non-crystalline InGaZnO4 formed by cooling at 3 kelvin per picosecond, Ga atom (bonded to 4 O; 2.99 Å from the defect) at an O vacancy holding one H (charge -1; as H on metal; the missing O was bonded to 2 Ga and 1 Zn; nearest metals Ga at 1.6 Å, Zn at 1.7 Å, Ga at 2.1 Å, Ga at 3.1 Å and Zn at 3.5 Å)
functional: HSE06 on r2SCAN geometries
remark: such values missed their lab check; a learned potential made the glass; it may ionize in a larger cell; metals trap two of the electrons, and in HSE06 such forms are almost never as stable as charge +1
quadrupole coupling C_Q of ⁷¹Ga: -15.1 MHz